Relaxed structures from a DFT study of SiH2Cl adsorbed on Si-terminated tetragonal WSi2(112) precovered with 4.0 N(CH3)2 per nm²

They can include metastable forms and reference structures, such as a clean host or a free molecule. Learned potentials proposed many of the starting structures, and made any amorphous part.

A slab (C10ClH32N5Si61W24), relaxed in rev-vdW-DF2 with the first 48 atoms held:
133
Lattice="12.8777 0 0 -3.2607 9.6582 0 0 0 25" pbc="T T F"
Si 3.079 3.092 6
Si 9.518 3.092 6
Si -0.154 6.311 6
Si 6.285 6.311 6
Si 3.051 9.531 6
Si 9.49 9.531 6
Si 5.51 2.3 6.67
Si 11.949 2.3 6.67
Si 2.276 5.519 6.67
Si 8.715 5.519 6.67
Si -0.957 8.739 6.67
Si 5.482 8.739 6.67
W 1.479 1.485 7.322
W 7.918 1.485 7.322
W 4.685 4.705 7.322
W 11.124 4.705 7.322
W 1.451 7.924 7.322
W 7.89 7.924 7.322
Si 3.887 0.671 7.973
Si 10.326 0.671 7.973
Si 0.654 3.89 7.973
Si 7.093 3.89 7.973
Si 3.86 7.109 7.973
Si 10.299 7.109 7.973
Si 3.085 3.098 8.643
Si 9.524 3.098 8.643
Si -0.148 6.317 8.643
Si 6.29 6.317 8.643
Si 3.057 9.537 8.643
Si 9.496 9.537 8.643
W 5.493 2.283 9.294
W 11.932 2.283 9.294
W 2.26 5.503 9.294
W 8.699 5.503 9.294
W -0.973 8.722 9.294
W 5.465 8.722 9.294
Si 1.462 1.468 9.946
Si 7.901 1.468 9.946
Si 4.668 4.688 9.946
Si 11.107 4.688 9.946
Si 1.435 7.907 9.946
Si 7.874 7.907 9.946
Si 3.893 0.676 10.616
Si 10.332 0.676 10.616
Si 0.66 3.896 10.616
Si 7.099 3.896 10.616
Si 3.866 7.115 10.616
Si 10.304 7.115 10.616
W 3.084 3.097 11.255
W 9.522 3.098 11.254
W -0.149 6.317 11.262
W 6.288 6.314 11.256
W 3.059 9.535 11.253
W 9.497 9.541 11.274
Si 5.501 2.31 11.898
Si 11.95 2.308 11.891
Si 2.279 5.519 11.883
Si 8.72 5.52 11.888
Si -0.969 8.745 11.895
Si 5.478 8.736 11.877
Si 7.91 1.457 12.748
Si 1.467 1.463 12.782
Si 4.663 4.662 12.8
Si 11.103 4.673 12.788
Si 1.429 7.892 12.759
Si 7.86 7.895 12.792
W 3.912 0.683 13.131
W 10.333 0.691 13.131
W 0.69 3.92 13.147
W 7.13 3.916 13.159
W 3.876 7.125 13.152
W 10.306 7.121 13.156
Si 3.033 9.455 13.847
Si 3.065 3.006 13.872
Si 9.495 3.031 13.862
Si -0.191 6.252 13.872
Si 6.251 6.256 13.852
Si 9.453 9.479 13.893
Si 5.839 2.141 14.508
Si 11.992 2.321 14.473
Si 2.407 5.509 14.517
Si 8.791 5.564 14.536
Si -0.687 8.621 14.512
Si 5.661 8.666 14.492
H 1.738 1.043 16.158
N 5.651 8.709 16.238
H 8.756 1.152 16.256
N 5.737 2.085 16.256
H 5.084 4.091 16.335
N 2.368 5.465 16.252
N 8.764 5.55 16.272
N -0.718 8.752 16.252
H 1.245 3.696 16.382
H 10.152 7.12 16.381
H 3.555 7.189 16.446
H 6.276 0.059 16.539
H 7.483 3.889 16.471
Si 11.366 3.063 16.619
H 5.916 6.648 16.569
H -1.218 4.526 16.66
H 0.13 6.871 16.66
C 1.879 0.223 16.88
C 9.092 0.331 16.903
H 9.927 2.871 16.927
C 4.996 3.154 16.907
H 4.585 0.44 16.975
C 5.621 0.827 16.98
H 3.919 2.902 16.98
C 1.663 4.473 17.038
C 9.575 6.466 17.05
C 7.951 4.668 17.088
C 3.083 6.421 17.074
C 6.063 7.608 17.082
H 10.153 0.5 17.174
C -0.228 7.765 17.192
H -2.377 9.598 17.276
H 7.131 7.697 17.351
H 0.838 4.925 17.618
H 7.16 5.228 17.622
H 2.475 0.617 17.725
H 3.862 5.913 17.673
H 10.276 5.907 17.697
H 8.953 7.099 17.711
H 8.5 0.364 17.836
H 2.341 3.988 17.764
H 2.399 6.92 17.785
H 0.614 8.172 17.784
H 5.378 3.327 17.931
H 8.572 4.171 17.855
H -1.011 7.459 17.909
H 5.938 0.974 18.029
H 5.481 7.596 18.023
Cl -0.551 2.259 18.324

A slab (C10ClH32N5Si61W24), relaxed in rev-vdW-DF2 with the first 48 atoms held:
133
Lattice="12.8777 0 0 -3.2607 9.6582 0 0 0 25" pbc="T T F"
Si 3.079 3.092 6
Si 9.518 3.092 6
Si -0.154 6.311 6
Si 6.285 6.311 6
Si 3.051 9.531 6
Si 9.49 9.531 6
Si 5.51 2.3 6.67
Si 11.949 2.3 6.67
Si 2.276 5.519 6.67
Si 8.715 5.519 6.67
Si -0.957 8.739 6.67
Si 5.482 8.739 6.67
W 1.479 1.485 7.322
W 7.918 1.485 7.322
W 4.685 4.705 7.322
W 11.124 4.705 7.322
W 1.451 7.924 7.322
W 7.89 7.924 7.322
Si 3.887 0.671 7.973
Si 10.326 0.671 7.973
Si 0.654 3.89 7.973
Si 7.093 3.89 7.973
Si 3.86 7.109 7.973
Si 10.299 7.109 7.973
Si 3.085 3.098 8.643
Si 9.524 3.098 8.643
Si -0.148 6.317 8.643
Si 6.29 6.317 8.643
Si 3.057 9.537 8.643
Si 9.496 9.537 8.643
W 5.493 2.283 9.294
W 11.932 2.283 9.294
W 2.26 5.503 9.294
W 8.699 5.503 9.294
W -0.973 8.722 9.294
W 5.465 8.722 9.294
Si 1.462 1.468 9.946
Si 7.901 1.468 9.946
Si 4.668 4.688 9.946
Si 11.107 4.688 9.946
Si 1.435 7.907 9.946
Si 7.874 7.907 9.946
Si 3.893 0.676 10.616
Si 10.332 0.676 10.616
Si 0.66 3.896 10.616
Si 7.099 3.896 10.616
Si 3.866 7.115 10.616
Si 10.304 7.115 10.616
W 6.287 6.316 11.247
W 3.087 3.099 11.259
W 9.521 3.1 11.259
W -0.149 6.314 11.264
W 3.057 9.538 11.252
W 9.492 9.536 11.271
Si 5.518 2.3 11.886
Si 11.94 2.308 11.892
Si 2.28 5.509 11.886
Si 8.725 5.523 11.885
Si -0.971 8.742 11.891
Si 5.484 8.741 11.879
Si 1.43 7.903 12.741
Si 1.456 1.457 12.788
Si 7.882 1.469 12.785
Si 4.658 4.685 12.768
Si 11.096 4.676 12.817
Si 7.856 7.898 12.799
W 3.907 0.682 13.129
W 10.327 0.684 13.143
W 0.68 3.908 13.148
W 7.114 3.93 13.146
W 3.88 7.142 13.151
W 10.322 7.132 13.165
Si 6.224 6.276 13.841
Si 3.04 3.026 13.868
Si 9.474 3.039 13.873
Si -0.162 6.267 13.858
Si 2.99 9.497 13.861
Si 9.457 9.49 13.883
Si 5.571 2.315 14.474
Si 12.054 2.271 14.522
Si 2.326 5.62 14.497
Si 8.704 5.664 14.516
Si -0.708 8.664 14.533
Si 5.505 8.813 14.513
N 2.446 5.316 16.218
H 4.56 5.409 16.152
N 8.521 5.724 16.24
N 5.496 8.817 16.246
H 10.333 0.539 16.314
N 11.94 2.32 16.272
H 10.853 4.133 16.261
H 6.989 4.294 16.293
N -0.612 8.647 16.275
H 2.911 1.083 16.384
H 0.428 4.767 16.46
H -0.788 6.565 16.549
H 9.864 7.324 16.464
H 3.844 7.54 16.53
H 0.149 0.548 16.621
Si 6.274 1.583 16.605
H 7.752 1.794 16.658
H 3.889 3.835 16.661
C 3.755 4.934 16.729
H 5.952 0.138 16.787
H 1.596 3.476 16.821
C 1.409 4.566 16.901
C 2.952 0.194 17.032
C 11.143 3.326 16.951
C 7.596 4.894 16.985
C 6.504 9.543 16.988
C 9.257 6.647 17.08
C -0.431 7.455 17.084
C 4.674 7.982 17.098
C -0.27 1.404 17.173
H 0.638 7.304 17.334
H 10.212 2.889 17.369
H 3.955 0.135 17.487
H 7.207 8.848 17.487
H 6.913 5.515 17.596
H 5.274 7.171 17.553
H 0.56 1.897 17.715
H 8.126 4.207 17.672
H 8.559 7.257 17.686
H 9.297 0.508 17.775
H -1.172 3.778 17.79
H 3.86 5.211 17.793
H 9.918 6.108 17.786
H 2.227 0.325 17.856
H 11.908 1.013 17.935
H 4.249 8.582 17.924
H 1.387 4.833 17.974
H -0.996 7.536 18.031
Cl 5.58 2.462 18.403

A slab (C10ClH32N5Si61W24), relaxed in rev-vdW-DF2 with the first 48 atoms held:
133
Lattice="12.8777 0 0 -3.2607 9.6582 0 0 0 25" pbc="T T F"
Si 3.079 3.092 6
Si 9.518 3.092 6
Si -0.154 6.311 6
Si 6.285 6.311 6
Si 3.051 9.531 6
Si 9.49 9.531 6
Si 5.51 2.3 6.67
Si 11.949 2.3 6.67
Si 2.276 5.519 6.67
Si 8.715 5.519 6.67
Si -0.957 8.739 6.67
Si 5.482 8.739 6.67
W 1.479 1.485 7.322
W 7.918 1.485 7.322
W 4.685 4.705 7.322
W 11.124 4.705 7.322
W 1.451 7.924 7.322
W 7.89 7.924 7.322
Si 3.887 0.671 7.973
Si 10.326 0.671 7.973
Si 0.654 3.89 7.973
Si 7.093 3.89 7.973
Si 3.86 7.109 7.973
Si 10.299 7.109 7.973
Si 3.085 3.098 8.643
Si 9.524 3.098 8.643
Si -0.148 6.317 8.643
Si 6.29 6.317 8.643
Si 3.057 9.537 8.643
Si 9.496 9.537 8.643
W 5.493 2.283 9.294
W 11.932 2.283 9.294
W 2.26 5.503 9.294
W 8.699 5.503 9.294
W -0.973 8.722 9.294
W 5.465 8.722 9.294
Si 1.462 1.468 9.946
Si 7.901 1.468 9.946
Si 4.668 4.688 9.946
Si 11.107 4.688 9.946
Si 1.435 7.907 9.946
Si 7.874 7.907 9.946
Si 3.893 0.676 10.616
Si 10.332 0.676 10.616
Si 0.66 3.896 10.616
Si 7.099 3.896 10.616
Si 3.866 7.115 10.616
Si 10.304 7.115 10.616
W 3.087 3.101 11.264
W 9.529 3.099 11.261
W -0.151 6.316 11.252
W 6.288 6.315 11.256
W 3.052 9.536 11.264
W 9.495 9.535 11.253
Si 5.502 2.303 11.894
Si 11.956 2.291 11.887
Si 2.269 5.533 11.89
Si 8.705 5.53 11.894
Si -0.952 8.742 11.887
Si 5.484 8.738 11.887
Si 11.118 4.69 12.732
Si 1.449 1.461 12.784
Si 7.899 1.456 12.773
Si 4.678 4.68 12.766
Si 1.423 7.883 12.819
Si 7.865 7.881 12.795
W 10.343 0.681 13.143
W 0.671 3.911 13.138
W 7.117 3.903 13.136
W 10.33 7.14 13.146
W 3.893 0.685 13.159
W 3.893 7.14 13.15
Si 3.062 3.03 13.873
Si 9.509 3.027 13.854
Si -0.185 6.233 13.87
Si 6.272 6.231 13.877
Si 3.023 9.479 13.866
Si 9.44 9.472 13.86
Si 5.751 2.208 14.525
Si 12.094 2.241 14.48
Si 2.518 5.432 14.486
Si 9.009 5.393 14.5
Si -0.861 8.74 14.532
Si 5.631 8.713 14.531
H 5.016 4.326 16.166
N 8.938 5.351 16.244
N 2.335 5.521 16.223
H 2.255 7.631 16.176
N 5.729 2.337 16.266
N -0.896 8.7 16.267
N 5.596 8.716 16.269
H 3.707 0.646 16.437
H 9.938 0.854 16.383
H -2.203 7.05 16.409
H 8.211 7.329 16.351
H 4.517 6.916 16.507
Si -0.206 1.491 16.634
H 2.175 3.457 16.587
H 9.801 3.461 16.605
H 6.437 0.402 16.695
H 0.754 6.832 16.71
H 12.326 0.051 16.812
H 1.264 1.635 16.776
C 1.857 6.786 16.758
H 8.039 3.518 16.895
C 5.26 3.554 16.91
H 0.675 4.379 16.909
C 8.16 6.381 16.911
C 8.982 4.093 16.975
C 1.784 4.408 16.97
H 7.094 6.093 16.991
C 9.514 0.089 17.05
C -1.658 7.748 17.056
C 4.932 7.737 17.108
C -0.048 9.556 17.072
C 6.166 1.334 17.213
H 4.351 3.352 17.509
H 6.025 3.966 17.596
H 0.725 8.966 17.599
H 8.802 0.584 17.734
H -0.992 7.155 17.713
H 4.113 8.203 17.686
H -2.381 8.272 17.708
H 7.063 9.323 17.671
H 2.621 0.426 17.843
H 7.054 1.685 17.773
H 2.164 6.898 17.813
H 5.641 7.313 17.843
H 8.546 6.56 17.931
H 5.381 1.113 17.96
H 9.187 4.291 18.041
H 2.058 4.49 18.038
Cl 11.887 2.432 18.356

A slab (C10ClH32N5Si61W24), relaxed in rev-vdW-DF2 with the first 48 atoms held:
133
Lattice="12.8777 0 0 -3.2607 9.6582 0 0 0 25" pbc="T T F"
Si 3.079 3.092 6
Si 9.518 3.092 6
Si -0.154 6.311 6
Si 6.285 6.311 6
Si 3.051 9.531 6
Si 9.49 9.531 6
Si 5.51 2.3 6.67
Si 11.949 2.3 6.67
Si 2.276 5.519 6.67
Si 8.715 5.519 6.67
Si -0.957 8.739 6.67
Si 5.482 8.739 6.67
W 1.479 1.485 7.322
W 7.918 1.485 7.322
W 4.685 4.705 7.322
W 11.124 4.705 7.322
W 1.451 7.924 7.322
W 7.89 7.924 7.322
Si 3.887 0.671 7.973
Si 10.326 0.671 7.973
Si 0.654 3.89 7.973
Si 7.093 3.89 7.973
Si 3.86 7.109 7.973
Si 10.299 7.109 7.973
Si 3.085 3.098 8.643
Si 9.524 3.098 8.643
Si -0.148 6.317 8.643
Si 6.29 6.317 8.643
Si 3.057 9.537 8.643
Si 9.496 9.537 8.643
W 5.493 2.283 9.294
W 11.932 2.283 9.294
W 2.26 5.503 9.294
W 8.699 5.503 9.294
W -0.973 8.722 9.294
W 5.465 8.722 9.294
Si 1.462 1.468 9.946
Si 7.901 1.468 9.946
Si 4.668 4.688 9.946
Si 11.107 4.688 9.946
Si 1.435 7.907 9.946
Si 7.874 7.907 9.946
Si 3.893 0.676 10.616
Si 10.332 0.676 10.616
Si 0.66 3.896 10.616
Si 7.099 3.896 10.616
Si 3.866 7.115 10.616
Si 10.304 7.115 10.616
W 3.087 3.098 11.264
W 9.524 3.1 11.267
W -0.147 6.314 11.26
W 6.287 6.317 11.252
W 3.055 9.537 11.251
W 9.492 9.537 11.261
Si 5.516 2.294 11.89
Si 11.942 2.303 11.892
Si 2.284 5.508 11.89
Si 8.708 5.532 11.886
Si -0.965 8.741 11.884
Si 5.487 8.742 11.885
Si 1.429 7.902 12.748
Si 1.458 1.456 12.776
Si 7.881 1.469 12.799
Si 4.656 4.693 12.764
Si 11.116 4.681 12.774
Si 7.856 7.886 12.823
W 3.899 0.673 13.136
W 0.68 3.904 13.147
W 7.106 3.921 13.138
W 3.885 7.146 13.148
W 10.33 0.686 13.151
W 10.334 7.135 13.152
Si 3.032 3.032 13.882
Si 9.496 3.046 13.875
Si -0.168 6.266 13.859
Si 6.236 6.253 13.868
Si 2.985 9.5 13.859
Si 9.456 9.486 13.858
Si 12.107 2.243 14.526
Si 5.512 2.364 14.469
Si 8.883 5.494 14.49
Si 2.273 5.693 14.497
Si -0.808 8.714 14.535
Si 5.505 8.817 14.531
H 4.485 5.329 16.165
N 2.371 5.441 16.224
N 8.687 5.607 16.225
H 8.86 7.715 16.199
N 12.05 2.259 16.276
N -0.815 8.646 16.271
N 5.472 8.85 16.267
H 10.287 0.602 16.363
H 10.921 4.048 16.364
H -1.764 6.764 16.446
H 0.378 0.547 16.524
H 3.372 0.867 16.473
H 0.302 5.199 16.532
H 3.828 7.554 16.519
Si 6.155 1.543 16.579
H 8.276 3.575 16.569
H 5.803 0.103 16.712
H 7.634 1.676 16.655
H 3.667 3.838 16.715
H 7.263 7.094 16.697
C 3.636 4.947 16.75
C 8.354 6.917 16.763
H 1.284 3.765 16.932
H 6.902 4.666 16.909
C 11.275 3.236 17.017
C 8.007 4.561 16.965
C 1.257 4.873 16.961
C 6.402 9.654 17.035
C 3.064 0.012 17.094
C -0.11 1.331 17.124
C -1.299 7.536 17.074
C 4.628 8.022 17.107
H 10.388 2.769 17.491
H -0.465 7.083 17.642
H 5.218 7.23 17.607
H 0.688 9.274 17.623
H 9.118 0.673 17.72
H 0.677 1.85 17.707
H 7.058 9.019 17.659
H -1 3.69 17.826
H 3.766 5.246 17.806
H 8.653 6.984 17.825
H -2.047 7.886 17.809
H 2.358 0.378 17.861
H 12.092 0.842 17.852
H 4.16 8.635 17.9
H 8.293 4.597 18.032
H 1.298 5.194 18.018
Cl 5.465 2.41 18.38

A slab (C10H30N5Si60W24), relaxed in rev-vdW-DF2 with the first 48 atoms held:
129
Lattice="12.8777 0 0 -3.2607 9.6582 0 0 0 25" pbc="T T F"
Si 3.079 3.092 6
Si 9.518 3.092 6
Si -0.154 6.311 6
Si 6.285 6.311 6
Si 3.051 9.531 6
Si 9.49 9.531 6
Si 5.51 2.3 6.67
Si 11.949 2.3 6.67
Si 2.276 5.519 6.67
Si 8.715 5.519 6.67
Si -0.957 8.739 6.67
Si 5.482 8.739 6.67
W 1.479 1.485 7.322
W 7.918 1.485 7.322
W 4.685 4.705 7.322
W 11.124 4.705 7.322
W 1.451 7.924 7.322
W 7.89 7.924 7.322
Si 3.887 0.671 7.973
Si 10.326 0.671 7.973
Si 0.654 3.89 7.973
Si 7.093 3.89 7.973
Si 3.86 7.109 7.973
Si 10.299 7.109 7.973
Si 3.085 3.098 8.643
Si 9.524 3.098 8.643
Si -0.148 6.317 8.643
Si 6.29 6.317 8.643
Si 3.057 9.537 8.643
Si 9.496 9.537 8.643
W 5.493 2.283 9.294
W 11.932 2.283 9.294
W 2.26 5.503 9.294
W 8.699 5.503 9.294
W -0.973 8.722 9.294
W 5.465 8.722 9.294
Si 1.462 1.468 9.946
Si 7.901 1.468 9.946
Si 4.668 4.688 9.946
Si 11.107 4.688 9.946
Si 1.435 7.907 9.946
Si 7.874 7.907 9.946
Si 3.893 0.676 10.616
Si 10.332 0.676 10.616
Si 0.66 3.896 10.616
Si 7.099 3.896 10.616
Si 3.866 7.115 10.616
Si 10.304 7.115 10.616
W 9.524 3.092 11.244
W 3.074 3.1 11.261
W -0.149 6.312 11.271
W 6.287 6.316 11.262
W 3.061 9.535 11.264
W 9.494 9.538 11.26
Si 5.503 2.313 11.887
Si 11.954 2.303 11.871
Si 2.279 5.516 11.884
Si 8.714 5.521 11.876
Si -0.961 8.748 11.883
Si 5.476 8.736 11.88
Si 1.468 1.457 12.781
Si 7.913 1.456 12.759
Si 4.656 4.66 12.818
Si 11.096 4.678 12.767
Si 1.432 7.901 12.779
Si 7.868 7.894 12.781
W 3.914 0.691 13.132
W 7.129 3.914 13.149
W 10.308 7.121 13.143
W 10.354 0.693 13.15
W 0.684 3.929 13.19
W 3.873 7.122 13.16
Si 9.497 3.048 13.838
Si 3.073 3.022 13.883
Si 6.266 6.246 13.863
Si -0.199 6.285 13.876
Si 3.045 9.468 13.866
Si 9.492 9.459 13.87
Si 12.015 2.286 14.337
Si 5.787 2.182 14.495
Si 2.388 5.54 14.537
Si 8.871 5.48 14.504
Si 5.706 8.62 14.494
Si -0.746 8.676 14.502
H 1.543 1.094 16.138
H 8.467 1.109 16.226
N 5.695 2.222 16.242
N 8.974 5.356 16.233
N 5.744 8.725 16.243
N -0.8 8.854 16.243
H 5.531 4.323 16.257
N 2.29 5.521 16.274
H 7.879 3.56 16.406
H 0.844 3.995 16.371
H 10.165 7.082 16.37
H 5.718 0.132 16.545
H 3.681 7.09 16.47
H 6.309 6.724 16.613
H 0.299 7.113 16.65
C 1.697 0.269 16.852
C 8.995 0.384 16.863
C 5.236 3.453 16.864
H 10.021 0.772 17.042
C 5.391 1.055 17.049
H 4.131 3.465 16.96
C 8.52 4.217 17.009
C 1.472 4.599 17.041
C 9.841 6.236 16.991
C 3.121 6.382 17.099
C 6.337 7.712 17.097
C -0.181 7.946 17.185
H -2.562 9.583 17.198
H 4.307 0.97 17.251
H 10.742 5.693 17.342
H 7.397 7.942 17.327
H 9.382 3.622 17.376
H 2.098 3.913 17.646
H 2.231 0.68 17.729
H 0.811 5.145 17.741
H 3.842 5.792 17.697
H 8.472 0.337 17.836
H 2.501 6.963 17.809
H 0.598 8.46 17.781
H 5.67 3.564 17.875
H 7.946 4.552 17.894
H 9.319 6.629 17.886
H -0.915 7.528 17.9
H 5.919 1.118 18.02
H 5.79 7.646 18.056
